Computed values

Pt4Ag [R-3m], (0001) facet, thickness t = 11.6 Å by r2SCAN meta-GGA → γ_surf 1.75 J/m²
MgSc5Ni4 [P4/mmm], (110) surface, 8.9 Å film by HSE06 hybrid DFT (remark: doubtful: it includes the strain energy of another functional's geometry) → γ_surf 1.26 J/m²